Computed values

Q: What does MACE-MPA-0 (machine-learned potential) give for monoclinic CsK2Ag3C6 (space group C2/m)?
A: The formation energy is 0.28 eV/atom.